Compound & Symmetry & Case & Method & Mean radial displacement of the defect's first coordination shell (positive outward) [Å] & Maximum host-atom displacement Δr$_{max}$ [Å] \\
\hline
tetragonal CaLa$_{3}$In$_{12}$ & P4/mmm & neutral indium antisite on the lanthanum site (InLa) (site 2 of 2), 32 atoms per supercell & PBEsol & -0.033 & 0.084 \\
hexagonal Zr$_{4}$C$_{3}$P & P6$_{3}$/mmc & neutral carbon monovacancy (VC) (site 1 of 2), 48 atoms per supercell & r2SCAN & 0.119 & 0.120 \\
tetragonal Y$_{2}$Ir$_{5}$P$_{2}$ & P4/mmm & neutral phosphorus monovacancy (VP), 36 atoms per supercell & r2SCAN & -0.052 & 0.100 \\
CaAuBi & Cmc21 & neutral Au vacancy, 24-atom cell & r2SCAN & -0.102 & 0.274 \\
La2Se2HF & P-6m2 & neutral La vacancy (next to 3 F), 24-atom cell & r2SCAN & 0.198 & 0.198 \\
monoclinic Mg$_{4}$CdZn$_{3}$O$_{8}$ & Pm & neutral zinc monovacancy (VZn) (site 3 of 3), 32 atoms per supercell & r2SCAN & 0.197 & 0.306 \\
trigonal Na$_{2}$ThAs$_{2}$ & P$\bar{3}$m1 & neutral thorium monovacancy (VTh), 45 atoms per supercell & r2SCAN & 0.097 & 0.131 \\
La3Ti4O12 & Amm2 & neutral O vacancy (site 4 of 5), 38-atom cell & r2SCAN & 0.036 & 0.235 \\
rhombohedral In$_{3}$Ga$_{4}$P$_{4}$As$_{3}$ & R3m & neutral phosphorus monovacancy (VP) (next to 3 Ga and 1 In), 42 atoms per supercell & r2SCAN & -0.167 & 0.753 \\
tetragonal Nb$_{2}$PtNi & I4/mmm & neutral niobium antisite on the nickel site (NbNi), 36 atoms per supercell & r2SCAN & 0.068 & 0.081 \\
trigonal CdZnTe$_{2}$ & P3m1 & neutral tellurium antisite on the zinc site (TeZn), 36 atoms per supercell & HSE06 & 0.296 & 0.382 \\
rhombohedral Ru$_{2}$PtNiAl$_{4}$ & R$\bar{3}$m & neutral nickel antisite on the aluminum site (NiAl) (next to 6 Al, 1 Ni, 3 Pt and 4 Ru), 32 atoms per supercell & r2SCAN & -0.011 & 0.045 \\
monoclinic YHf$_{5}$N$_{6}$ & C2/m & neutral hafnium monovacancy (VHf) (site 1 of 3), 36 atoms per supercell & r2SCAN & 0.113 & 0.156 \\
tetragonal AgZn$_{4}$ & I4/mmm & neutral silver monovacancy (VAg), 25 atoms per supercell & r2SCAN & -0.075 & 0.126 \\
rhombohedral YSc$_{4}$CuS$_{8}$ & R3m & neutral scandium monovacancy (VSc) (4-fold site), 28 atoms per supercell & r2SCAN & 0.032 & 0.145 \\
monoclinic Sr$_{2}$ZnIn$_{2}$ & C2/m & neutral zinc monovacancy (VZn), 30 atoms per supercell & r2SCAN & 0.119 & 0.226 \\
SnGe4S2Se3 & R3m & neutral Se-on-Sn antisite, 40-atom cell & PBEsol & 0.148 & 0.279 \\
rhombohedral La$_{2}$PbI$_{2}$ & R$\bar{3}$m & neutral lanthanum monovacancy (VLa), 35 atoms per supercell & r2SCAN+D3(BJ) & -0.049 & 0.194 \\
tetragonal TaNbW$_{6}$ & P4/mmm & neutral tantalum monovacancy (VTa), 32 atoms per supercell & r2SCAN & -0.056 & 0.056 \\
monoclinic In$_{6}$AlAs$_{2}$Sb$_{5}$ & Cm & neutral antimony antisite on the indium site (SbIn) (site 5 of 6), 42 atoms per supercell & r2SCAN & 0.108 & 0.162 \\
Y2Co2Ga & P4/mbm & neutral Y vacancy, 30-atom cell & r2SCAN & -0.210 & 0.584 \\
tetragonal Ta$_{3}$TiVC$_{5}$ & I4mm & neutral tantalum monovacancy (v$_{\mathrm{Ta}}$) (site 3 of 3), 50 atoms per supercell & r2SCAN & 0.027 & 0.188 \\
monoclinic MnSnSe$_{4}$ & C2/m & neutral selenium monovacancy (VSe) (next to 2 Mn and 1 Sn), 36 atoms per supercell & r2SCAN+rVV10 & 0.232 & 0.261 \\
Ti2Al & I4/mmm & neutral Al vacancy, 27-atom cell & r2SCAN & -0.174 & 0.188 \\